formula; symmetry; theory; remark; magnetic moment [μB per atom]
PbPdBr6; C2/c; r2SCAN; -; 0.00
monoclinic SrGaTaO5; C2/c, monoclinic; HSE06; -; 0.00
tetragonal Zr4N5; I4/m, tetragonal; r2SCAN; -; 0.00
NiAs-type MgPo; -; r2SCAN; -; 0.00
cubic Fe7Ir; Im-3m, cubic; r2SCAN; -; 2.50
Hf3BN2; Immm; r2SCAN; -; 0.00
monoclinic Ti2Te; C2/m, monoclinic; r2SCAN; -; 0.00
CaSc2O4; Pnma; r²SCAN0; -; 0.00
B2 RhAl; Pm-3m, cubic; r2SCAN; -; 0.00
AgSbS; Pnma; HSEsol; -; 0.00
monoclinic Hg2Cd2ZnSe5; C2, monoclinic; HSEsol; -; 0.00
orthorhombic Sm2InTe; Cmcm, orthorhombic; r2SCAN; 4f moments left out; 0.00
triclinic Pr2MoB2O9; P-1, triclinic; r²SCAN+rVV10; 4f moments left out; 0.00
tetragonal PbTiO3; -; r²SCAN+U; -; 0.00
Pd3Te; I-4; r²SCAN+rVV10; -; 0.00
TaFe2; P63/mmc; r2SCAN; -; 1.43
tetragonal Ca2ScNi7P3; I-4m2, tetragonal; r2SCAN; -; 0.00
triclinic AgCoF6; P-1, triclinic; B3LYP; the magnetic order is undecided; 0.00
rock-salt LaO; Fm-3m; r2SCAN; -; 0.00
monoclinic Na2ZnO2; P21/c, monoclinic; r2SCAN; -; 0.00
hexagonal PbSe2; P63mc, hexagonal; HSE06+D3; -; 0.00
tetragonal CsNa2AsO4; I-42m, tetragonal; r2SCAN; -; 0.00
monoclinic Sr2Ge3O8; C2/m, monoclinic; r²SCANh; -; 0.00
tetragonal MgCdSn2P4; I-4, tetragonal; r2SCAN; -; 0.00
tetragonal Pt5AlP; P4/mmm, tetragonal; r2SCAN; -; 0.00
cubic AcN; Fm-3m, cubic; r2SCAN; -; 0.00
tetragonal Cu2MgGeTe4; I-4, tetragonal; r²SCAN+rVV10; -; 0.00
trigonal Li2CeAs2; P-3m1, trigonal; r2SCAN; -; 0.00
tetragonal Ag2MgGeSe4; I-4, tetragonal; HSE06; -; 0.00
tetragonal DyAgSe2; I41md, tetragonal; r²SCANh; 4f moments left out; 0.00
Cu2Te; P-3m1; HSE06; -; 0.00
hexagonal SmAuGe; P63mc, hexagonal; r2SCAN; 4f moments left out; 0.00